DFT results

r²SCAN predicts that AuMn2Zr6 (space group #71) has a Drude plasma energy ħΩ_p of 1.86 eV, a √⟨v_F²⟩ of 1.79 ×10⁵ m/s, a product of resistivity and mean free path of 27.5 ×10⁻¹⁶ Ω m², a lowest Drude plasma frequency of 1.63 eV, a maximum Drude plasma frequency of 2.11 eV and a resistivity scaling figure of merit ρλ for the best axis of 22.0 ×10⁻¹⁶ Ω m². r²SCAN predicts that Zn5Co6Ge (space group #10) has a Drude plasma energy ħΩ_p of 5.38 eV, a √⟨v_F²⟩ of 6.76 ×10⁵ m/s, a product of resistivity and mean free path of 12.6 ×10⁻¹⁶ Ω m², a lowest Drude plasma frequency of 4.90 eV, a maximum Drude plasma frequency of 5.91 eV and a resistivity scaling figure of merit ρλ for the best axis of 11.2 ×10⁻¹⁶ Ω m². r²SCAN predicts that Cr2WTi (space group #225) has a Drude plasma energy ħΩ_p of 5.59 eV, a √⟨v_F²⟩ of 4.32 ×10⁵ m/s, a product of resistivity and mean free path of 7.35 ×10⁻¹⁶ Ω m² and a degree of transport spin polarisation of -56 %. r²SCAN predicts that V5Mo6Al (space group Cmmm) has a Drude plasma energy ħΩ_p of 3.66 eV, a √⟨v_F²⟩ of 3.07 ×10⁵ m/s, a product of resistivity and mean free path of 12.8 ×10⁻¹⁶ Ω m², a lowest Drude plasma frequency of 3.00 eV, a maximum Drude plasma frequency of 4.21 eV and a resistivity scaling figure of merit ρλ for the best axis of 10.4 ×10⁻¹⁶ Ω m². r²SCAN predicts that Cs3KO6 (space group #167) has a Drude plasma energy ħΩ_p of 0.60 eV, a √⟨v_F²⟩ of 0.51 ×10⁵ m/s, a product of resistivity and mean free path of 75.6 ×10⁻¹⁶ Ω m², a lowest Drude plasma frequency of 0.39 eV, a maximum Drude plasma frequency of 0.88 eV and a resistivity scaling figure of merit ρλ for the best axis of 37.9 ×10⁻¹⁶ Ω m². r²SCAN predicts that Co3Sc4Sb4 (space group #6) has a Drude plasma energy ħΩ_p of 1.46 eV, a √⟨v_F²⟩ of 2.25 ×10⁵ m/s, a product of resistivity and mean free path of 61.9 ×10⁻¹⁶ Ω m², a lowest Drude plasma frequency of 1.15 eV, a maximum Drude plasma frequency of 1.60 eV and a resistivity scaling figure of merit ρλ for the best axis of 50.8 ×10⁻¹⁶ Ω m². r²SCAN gives Nb4BiSe8 (space group #44) a Drude plasma energy ħΩ_p of 1.49 eV, a √⟨v_F²⟩ of 2.29 ×10⁵ m/s, a product of resistivity and mean free path of 67.9 ×10⁻¹⁶ Ω m², a lowest Drude plasma frequency of 0.92 eV, a maximum Drude plasma frequency of 2.15 eV and a resistivity scaling figure of merit ρλ for the best axis of 37.6 ×10⁻¹⁶ Ω m². r²SCAN gives Mo6EuS8 (space group #2) a Drude plasma energy ħΩ_p of 1.24 eV, a √⟨v_F²⟩ of 1.18 ×10⁵ m/s, a product of resistivity and mean free path of 43.6 ×10⁻¹⁶ Ω m², a lowest Drude plasma frequency of 1.08 eV, a maximum Drude plasma frequency of 1.46 eV and a resistivity scaling figure of merit ρλ for the best axis of 31.6 ×10⁻¹⁶ Ω m². r²SCAN gives Ti2MoRh (space group P4/mmm) a Drude plasma energy ħΩ_p of 5.06 eV, a √⟨v_F²⟩ of 4.87 ×10⁵ m/s, a product of resistivity and mean free path of 10.5 ×10⁻¹⁶ Ω m², a lowest Drude plasma frequency of 4.61 eV, a maximum Drude plasma frequency of 5.86 eV and a resistivity scaling figure of merit ρλ for the best axis of 7.81 ×10⁻¹⁶ Ω m². r²SCAN predicts that MoV2Nb (space group #51) has a Drude plasma energy ħΩ_p of 5.70 eV, a √⟨v_F²⟩ of 4.27 ×10⁵ m/s, a product of resistivity and mean free path of 7.05 ×10⁻¹⁶ Ω m², a lowest Drude plasma frequency of 3.96 eV, a maximum Drude plasma frequency of 7.17 eV and a resistivity scaling figure of merit ρλ for the best axis of 4.65 ×10⁻¹⁶ Ω m². r2SCAN+U gives AgNiO4 (space group #2) a Drude plasma energy ħΩ_p of 2.50 eV, a √⟨v_F²⟩ of 3.04 ×10⁵ m/s, a product of resistivity and mean free path of 24.7 ×10⁻¹⁶ Ω m², a lowest Drude plasma frequency of 0.64 eV, a maximum Drude plasma frequency of 3.06 eV and a resistivity scaling figure of merit ρλ for the best axis of 16.6 ×10⁻¹⁶ Ω m². r²SCAN gives Zn2Ru2La2C (space group #12) a Drude plasma energy ħΩ_p of 3.36 eV, a √⟨v_F²⟩ of 3.77 ×10⁵ m/s, a product of resistivity and mean free path of 17.2 ×10⁻¹⁶ Ω m², a lowest Drude plasma frequency of 2.58 eV, a maximum Drude plasma frequency of 3.93 eV and a resistivity scaling figure of merit ρλ for the best axis of 12.5 ×10⁻¹⁶ Ω m². r²SCAN gives Ga4Pd2RhY (space group #166) a Drude plasma energy ħΩ_p of 4.66 eV, a √⟨v_F²⟩ of 6.21 ×10⁵ m/s, a product of resistivity and mean free path of 14.8 ×10⁻¹⁶ Ω m², a lowest Drude plasma frequency of 2.98 eV, a maximum Drude plasma frequency of 5.30 eV and a resistivity scaling figure of merit ρλ for the best axis of 11.8 ×10⁻¹⁶ Ω m². r²SCAN gives LaCa (space group #164) a Drude plasma energy ħΩ_p of 2.38 eV, a √⟨v_F²⟩ of 3.21 ×10⁵ m/s, a product of resistivity and mean free path of 30.1 ×10⁻¹⁶ Ω m², a lowest Drude plasma frequency of 2.15 eV, a maximum Drude plasma frequency of 2.77 eV and a resistivity scaling figure of merit ρλ for the best axis of 22.1 ×10⁻¹⁶ Ω m². r²SCAN predicts that CrCo5Al6 (space group Cmmm) has a Drude plasma energy ħΩ_p of 3.85 eV, a √⟨v_F²⟩ of 5.52 ×10⁵ m/s, a product of resistivity and mean free path of 19.5 ×10⁻¹⁶ Ω m², a lowest Drude plasma frequency of 3.22 eV, a maximum Drude plasma frequency of 4.31 eV and a resistivity scaling figure of merit ρλ for the best axis of 15.6 ×10⁻¹⁶ Ω m². r²SCAN gives Hf5FeSn3 (space group P63/mcm) a Drude plasma energy ħΩ_p of 2.95 eV, a √⟨v_F²⟩ of 3.54 ×10⁵ m/s, a product of resistivity and mean free path of 21.6 ×10⁻¹⁶ Ω m², a lowest Drude plasma frequency of 1.95 eV, a maximum Drude plasma frequency of 4.29 eV and a resistivity scaling figure of merit ρλ for the best axis of 10.8 ×10⁻¹⁶ Ω m².